Within r2SCAN, a random substitutional alloy of Cu2GeSe1.467S1.533 (space group Imm2) is found to have a formation energy of -0.3 eV per atom.

V(Ga) migration in wurtzite gallium mononitride (3- charge state) was studied in RPA+ on r2SCAN's orbitals (remark: not checked against measurements), where its migration barrier (one hop, over the second shortest distance, 3.18 Å) equals 2.07 eV.